Crystal; System; Functional; Remark; Result
β-Si3N4(0001) surface terminated with 6.0 NH2 and 6.0 NH per nm²; band of the symmetric N-H stretch of weakly hydrogen-bonded NH2 bonded to Si (4 modes per cell) at the reacting site before the step N-H* + Hf(MeCp)2Me(OMe) → N-Hf(MeCp)2(OMe)* + CH4, cell area 1.5 nm²; GGA-PBEsol; -; mean length of the bonds involved in the stretch 1.023 Å
Si(001)-2×1 with all other surface sites capped by H; band of the Ge-Si stretch of SiH3 bonded to Ge (2 modes per cell) at the reacting site after the step Si2H6(g) → SiH3* + SiH3* (at neighbouring atoms of two dimers in one row (bare Ge and bare Ge)), cell area 2.4 nm²; rev-vdW-DF2; the product may have lower forms; mean length of the bonds involved in the stretch 2.393 Å
α-cristobalite SiO2(101) with 4.9 single silanols per nm²; band of the antisymmetric C-H stretch of CH3 bonded to Ga (4 modes per cell) at the reacting site after the step O-H* + GaMe3 → O-GaMe2* + CH4, 1.6 nm² cell; rev-vdW-DF2; the product may have lower forms; mean length of the bonds involved in the stretch 1.100 Å
hydroxylated β-Ga2O3(010) bearing 5.8 terminal OH and 5.8 μ-OH per nm²; "band of the O-H stretch of hydrogen-bonded OH bonded to two Ga (the highest in wavenumber of 4 such; 2 modes per cell), cell area 1.4 nm²"; GGA-PBEsol; -; mean length of the bonds involved in the stretch 1.000 Å
H–Ge(100)(2×1) with one Ge–H bond per dimer atom; "band of the C-H stretch of CH2 bonded to C and N (the higher in wavenumber of 2 such; one mode per cell) at the reacting site after the step Ge-H* + Hf(NEtMe)4 → Ge-Hf(NEtMe)3* + HNEtMe, cell area 1.3 nm²"; rev-vdW-DF2; the product may have lower forms; mean length of the bonds involved in the stretch 1.104 Å
NH2/H-terminated AlN(10-10) (one NH2 on each surface Al, one H on each surface N); band of the symmetric N-H stretch of NH2 bonded to Al and Hf (one mode per cell) at the reacting site after the step N-H* + HfCl4 → N-HfCl3* + HCl, cell area 0.9 nm²; HSE06-D3(BJ); the product may have lower forms; mean length of the bonds involved in the stretch 1.018 Å
hydroxylated monoclinic HfO2(-111), with 2.3 terminal OH and 2.3 bridging OH per nm²; "band of the antisymmetric Hf-O stretch of O bonded to three Hf (mixed with the antisymmetric Hf-O stretch of O bonded to two Hf; skeletal bend at Hf bonded to seven O; one mode per cell) at the reacting site before the step (O)2HfCl2* + H2O → (O)2HfCl(OH)* + HCl (earlier: HfCl4 binds at O-H and loses Cl as HCl, then the grafted group loses Cl as HCl to another O-H), 1.3 nm² cell"; rev-vdW-DF2; -; mean length of the bonds involved in the stretch 2.054 Å
hydroxyl-terminated bixbyite In2O3(111) with 3.4 bridging OH groups per square nanometer; band of the O-H stretch of OH bonded to three In (one mode per cell) at the reacting site after the step O-H* + MoO2Cl2 → O-MoO2Cl* + HCl, cell area 1.8 nm²; rev-vdW-DF2; the product may have lower forms; mean length of the bonds involved in the stretch 0.974 Å
otherwise hydrogen-passivated Si0.25Ge0.75(001)-2×1 surface; band of the symmetric Si-H stretch of SiH3 bonded to Si (2 modes per cell) at the reacting site after the step Si2H6(g) → SiH3* + SiH3* (at the two atoms of one dimer (bare Si and bare Si)), cell area 2.5 nm²; r²SCAN+rVV10; the product may have lower forms; "mean length of the bonds involved in the stretch 1.486 Å; bond-projected interatomic force constant in Cartesian coordinates 16.5 eV/Å²"
hydroxylated α-Al2O3(0001) with a bridging OH density of 15.3 nm⁻²; "band of the Hf-O stretch of O bonded to two Al and Hf (mixed with the skeletal bend at Al bonded to six O; Al-O stretch of O bonded to two Al and Hf; one mode per cell) at the reacting site after the step O-HfCl3* + H2O → O-HfCl2(OH)* + HCl (earlier: HfCl4 binds at O-H and loses Cl as HCl), cell area 1.4 nm²"; GGA-PBEsol; the product may have lower forms; mean length of the bonds involved in the stretch 1.978 Å